Computed values

compound, system, functional, remark, "log10 of the defect's diffusivity in cm²/s (at 100 °C, Fermi level at the conduction band minimum, with trapping at charge 0)", "log10 of the defect's diffusivity in cm²/s (at 200 °C, Fermi level at the conduction band minimum, with trapping at charge 0)", "log10 of the defect's diffusivity in cm²/s (at 300 °C, Fermi level at the conduction band minimum, with trapping at charge 0)", "log10 of the defect's diffusivity in cm²/s (at 400 °C, Fermi level at the conduction band minimum, with trapping at charge 0)"
O-vacancy defect in low-density a-InGaZnO4 (4.75 g cm⁻³), "sample #8, 168 atoms", r2SCAN + transition-state theory, a learned potential made the glass; not checked against measurements; corrected for the glass's own relaxation; a lower path may be missing, -20.1, -16.4, -14.0, -12.3